amorphous As2Se3, reaction Se-Se + HF → Se-F + H-Se of one molecule with one Se-Se bond, at one 2.35 Å bond picked for a low transition state, for a low product and as typical, with the attacked Se bonded to 1 Se and 1 As, and the leaving Se to 1 Se and 1 As at an angle of 101° to the bond
functional: transition-state theory on r²SCAN+rVV10
remark: not checked against measurements; a learned potential made the glass; other bonds change too; may be several orders of magnitude too high; the highest of 2 saddles; the attacked bond doesn't fully break; no tunnelling or back reaction
log10 of the rate constant in s⁻¹ (once the molecule is beside the bond, 25 °C): -19.2
log10 of the rate per bond in s⁻¹ (in equilibrium with the gas at 1 bar, 25 °C): -21.0

inward P diffusion at the tetragonal MoSi₂(110) surface with Mo/Si termination, 1.9 P atoms/nm², from its most stable site on the surface to that 2.15 to 4.3 Å deep
functional: rev-vdW-DF2 + harmonic transition-state theory
remark: not checked against measurements; a lower route may have been missed; the saddle leads to a state with a displaced host atom
log10 of the rate constant in s⁻¹ (200 °C): -59.7
log10 of the rate constant in s⁻¹ (300 °C): -47.2
log10 of the rate constant in s⁻¹ (400 °C): -38.4

oxygen in-diffusion at the stepped Rh(211) surface, the most weakly bound atom of an adsorbed layer of 9.9 O atoms/nm² (7 per cell), with the others left on the surface, from its most stable site on the surface to that up to 2.15 Å deep
functional: BEEF-vdW + harmonic transition-state theory on rescaled rev-vdW-DF2 geometries and vibrations
remark: not checked against measurements; rough, as the saddle is mainly a motion of other atoms; the saddle leads to a state with another adatom moved
log10 of the rate constant in s⁻¹ (200 °C): 0.4
log10 of the rate constant in s⁻¹ (300 °C): 2.6
log10 of the rate constant in s⁻¹ (400 °C): 4.2

P diffusion away from the bulk at the Si-terminated NbSi₂(10-12) surface, 1.0 P atoms/nm², from its most stable site up to 2.15 Å deep to that on the surface
functional: r²SCAN+rVV10 + harmonic transition-state theory on rescaled rev-vdW-DF2 geometries and vibrations
remark: not checked against measurements; a host atom moved far off its site; metastable, as a structure with a displaced host atom lies over 1 eV lower; the saddle leads to a state with a displaced host atom; almost no barrier, so only a formal rate
log10 of the rate constant in s⁻¹ (200 °C): 12.8
log10 of the rate constant in s⁻¹ (300 °C): 12.8
log10 of the rate constant in s⁻¹ (400 °C): 12.8

penetration of atomic boron into the silicon-terminated (011) surface of PtSi, axes b < a < c, 1.3 B atoms/nm², from its most stable site up to 2.37 Å deep to that 2.37 to 4.73 Å deep
functional: rev-vdW-DF2 + harmonic transition-state theory
remark: not checked against measurements; a host atom moved far off its site
log10 of the rate constant in s⁻¹ (200 °C): -0.8
log10 of the rate constant in s⁻¹ (300 °C): 1.6
log10 of the rate constant in s⁻¹ (400 °C): 3.3

inward diffusion of oxygen at the Si-terminated (021) surface of C49 TiSi₂, axes a < c < b, 1.2 O atoms/nm², from its most stable site on the surface to that up to 2.37 Å deep
functional: BEEF-vdW + harmonic transition-state theory on rescaled rev-vdW-DF2 geometries and vibrations
remark: not checked against measurements; the real surface would probably be partly covered by its own adatoms; the saddle leads to a state with a displaced host atom
log10 of the rate constant in s⁻¹ (200 °C): -16.2
log10 of the rate constant in s⁻¹ (300 °C): -11.1
log10 of the rate constant in s⁻¹ (400 °C): -7.5

oxygen outdiffusion at the ruthenium (10-11) surface, the most weakly bound atom of an adsorbed layer of 4.5 O atoms/nm² (3 per cell), with the others left on the surface, from its most stable site 2.15 to 4.3 Å deep to that up to 2.15 Å deep
functional: RPBE + harmonic transition-state theory on rescaled rev-vdW-DF2 geometries and vibrations
remark: not checked against measurements
log10 of the rate constant in s⁻¹ (200 °C): -2.0
log10 of the rate constant in s⁻¹ (300 °C): 0.6
log10 of the rate constant in s⁻¹ (400 °C): 2.5

N migration toward the surface in a ferromagnetic Co(0001) slab, the most weakly bound atom of an adsorbed layer of 10.5 N atoms/nm² (5 per cell), with the others left on the surface, from its most stable site up to 2.15 Å deep to that on the surface
functional: r²SCAN+rVV10 + harmonic transition-state theory on rescaled rev-vdW-DF2 geometries and vibrations
remark: not checked against measurements; metastable, as a structure with another adatom moved lies lower; a lower route may have been missed
log10 of the rate constant in s⁻¹ (200 °C): -0.9
log10 of the rate constant in s⁻¹ (300 °C): 1.5
log10 of the rate constant in s⁻¹ (400 °C): 3.2

amorphous SiC:H dielectric whose H atomic fraction is 42% (represented by Si₄₀C₄₄H₆₀), reaction Si-H + CH3OH → Si-OCH3 + H2 of one molecule with one Si-H bond, at one 1.49 Å bond picked as typical, with the attacked Si bonded to 1 H and 3 C, and the leaving H to 1 Si
functional: transition-state theory on r²SCAN+rVV10
remark: not checked against measurements; the glass is a bond-switching model; may be several orders of magnitude too high; no tunnelling or back reaction
log10 of the rate constant in s⁻¹ (once the molecule is beside the bond, 25 °C): -17.6
log10 of the rate per bond in s⁻¹ (in equilibrium with the gas at 1 bar, 25 °C): -37.6

La₂Si₂O₇ in non-crystalline form, reaction Si-O + NH3 → Si-NH2 + H-O of one molecule with one Si-O bond, at one 1.62 Å bond picked for a low transition state, with the attacked Si bonded to 4 O, and the leaving O to 1 Si and 2 La at angles of 85° and 125° to the bond
functional: transition-state theory on r²SCAN+rVV10
remark: not checked against measurements; a learned potential made the glass; other bonds change too; the search is unsure in glasses with a metal; the highest of 3 saddles; includes the molecule's move from another atom, where it may react more easily; a higher saddle may lie on the way; no tunnelling or back reaction
log10 of the rate constant in s⁻¹ (once the molecule is beside the bond, 400 °C): 1.6
log10 of the rate constant in s⁻¹ (once the molecule is beside the bond, 900 °C): 6.4

gas-phase reaction Al(N(CH3)2)2(CH3) → AlH(N(CH3)2)(CH3) + CH3NCH2
functional: transition-state theory on PBE0-D3(BJ) with Lindemann falloff
remark: the same calculation in ωB97M-V missed its lab check on main-group rates; the saddle lies below the separated products
log10 of the rate constant in s⁻¹ (300 °C, in 100 Pa of N2): -2.2

boron outdiffusion at the tungsten (110) surface, 1.8 B atoms/nm², from its most stable site 2.15 to 4.3 Å deep to that up to 2.15 Å deep
functional: r²SCAN+rVV10 + harmonic transition-state theory on rescaled rev-vdW-DF2 geometries and vibrations
remark: not checked against measurements
log10 of the rate constant in s⁻¹ (200 °C): -5.9
log10 of the rate constant in s⁻¹ (300 °C): -2.6
log10 of the rate constant in s⁻¹ (400 °C): -0.2

B/P co-doped amorphous silica (3 B and 2 P per 14 Si, Si₂₈B₆P₄O₇₅ supercell), reaction B-O + CH3OH → B-OCH3 + H-O of one molecule with one B-O bond, at one 1.37 Å bond picked for a low transition state, with the attacked B bonded to 3 O, and the leaving O to 1 B and 1 Si at an angle of 125° to the bond
functional: transition-state theory on r²SCAN+rVV10
remark: not checked against measurements; the glass is a bond-switching model; may be several orders of magnitude too high; no tunnelling or back reaction
log10 of the rate constant in s⁻¹ (once the molecule is beside the bond, 25 °C): -5.1
log10 of the rate per bond in s⁻¹ (in equilibrium with the gas at 1 bar, 25 °C): -5.1

amorphous WO3, reaction W-O + H2O → W-OH + H-O of one molecule with one W-O bond, at one 1.84 Å bond picked for a low product, with the attacked W bonded to 4 O, and the leaving O to 2 W at an angle of 122° to the bond
functional: transition-state theory on r²SCAN+rVV10
remark: not checked against measurements; a learned potential made the glass; other bonds change too; its cells are open ones, with large voids; the search is unsure in glasses with a metal; no tunnelling or back reaction
log10 of the rate constant in s⁻¹ (once the molecule is beside the bond, 400 °C): 9.2
log10 of the rate per bond in s⁻¹ (in equilibrium with the gas at 1 bar, 400 °C): 5.5
log10 of the rate constant in s⁻¹ (once the molecule is beside the bond, 900 °C): 10.6
log10 of the rate per bond in s⁻¹ (in equilibrium with the gas at 1 bar, 900 °C): 5.5

penetration of atomic oxygen into the silicon-terminated (011) surface of IrSi, axes b < a < c, the most weakly bound atom of an adsorbed layer of 5.1 O atoms/nm² (4 per cell), with the others left on the surface, from its most stable site on the surface to that up to 2.15 Å deep
functional: RPBE + harmonic transition-state theory on rescaled rev-vdW-DF2 geometries and vibrations
remark: not checked against measurements; the layer reconstructs the surface, and other reconstructions may be lower; metastable, as a structure with a displaced host atom lies lower; a whole plane shifted sideways, so it may depend on the slab's size; rough, as the saddle is mainly a motion of other atoms; the saddle leads to a state with another adatom moved
log10 of the rate constant in s⁻¹ (200 °C): -1.4
log10 of the rate constant in s⁻¹ (300 °C): 1.1
log10 of the rate constant in s⁻¹ (400 °C): 2.8

penetration of atomic phosphorus into the silicon-terminated (021) surface of ZrSi₂, axes c < a < b, 1.6 P atoms/nm², from its most stable site on the surface to that up to 2.58 Å deep
functional: rev-vdW-DF2 + harmonic transition-state theory
remark: not checked against measurements; rough, as the saddle is mainly a motion of other atoms; the saddle leads to a state with a displaced host atom
log10 of the rate constant in s⁻¹ (200 °C): -29.3
log10 of the rate constant in s⁻¹ (300 °C): -22.0
log10 of the rate constant in s⁻¹ (400 °C): -16.9

outward H diffusion at the Al-terminated (110) facet of γ-TiAl, indices of the four-atom cell, the most weakly bound atom of an adsorbed layer of 10.2 H atoms/nm² (7 per cell), with the others left on the surface, from its most stable site 2.15 to 5 Å deep to that up to 2.15 Å deep, no tunneling
functional: r²SCAN+rVV10 + harmonic transition-state theory on rescaled rev-vdW-DF2 geometries and vibrations
remark: not checked against measurements; the slab may have a lower magnetic state
log10 of the rate constant in s⁻¹ (200 °C): 5.9
log10 of the rate constant in s⁻¹ (300 °C): 7.1
log10 of the rate constant in s⁻¹ (400 °C): 8.0

penetration of atomic nitrogen into the scandium-terminated (010) surface of ScSi, axes c < a < b, 1.7 N atoms/nm², from its most stable site on the surface to that up to 2.15 Å deep
functional: rev-vdW-DF2 + harmonic transition-state theory
remark: not checked against measurements; run without spin, though it may be magnetic
log10 of the rate constant in s⁻¹ (200 °C): -4.3
log10 of the rate constant in s⁻¹ (300 °C): -1.3
log10 of the rate constant in s⁻¹ (400 °C): 0.8

penetration of atomic fluorine into the aluminum-terminated (100) surface of RuAl, the most weakly bound atom of an adsorbed layer of 9.8 F atoms/nm² (7 per cell), with the others left on the surface, from its most stable site on the surface to that up to 2.15 Å deep
functional: rev-vdW-DF2 + harmonic transition-state theory
remark: not checked against measurements; rough, as the saddle is mainly a motion of other atoms; the saddle leads to a state with another adatom moved
log10 of the rate constant in s⁻¹ (200 °C): -14.6
log10 of the rate constant in s⁻¹ (300 °C): -9.9
log10 of the rate constant in s⁻¹ (400 °C): -6.5

outward migration of sulfur at the Al/Rh-terminated (110) surface of RhAl, 1.3 S atoms/nm², from its most stable site 2.15 to 4.3 Å deep to that on the surface
functional: rev-vdW-DF2 + harmonic transition-state theory
remark: not checked against measurements; metastable, as a structure with a displaced host atom lies lower; the saddle leads to a state with a displaced host atom
log10 of the rate constant in s⁻¹ (200 °C): 12.0
log10 of the rate constant in s⁻¹ (300 °C): 12.2
log10 of the rate constant in s⁻¹ (400 °C): 12.3

FSG (SiOF) with 7 at.% F (modeled as Si₃₆F₈O₆₈), reaction Si-O + H2S → Si-SH + H-O of one molecule with one Si-O bond, at one 1.62 Å bond picked for a low transition state, with the attacked Si bonded to 1 F and 3 O, and the leaving O to 2 Si at an angle of 122° to the bond
functional: transition-state theory on r²SCAN+rVV10
remark: not checked against measurements; the glass is a bond-switching model; may be several orders of magnitude too high; no tunnelling or back reaction
log10 of the rate constant in s⁻¹ (once the molecule is beside the bond, 25 °C): -10.0
log10 of the rate per bond in s⁻¹ (in equilibrium with the gas at 1 bar, 25 °C): -17.7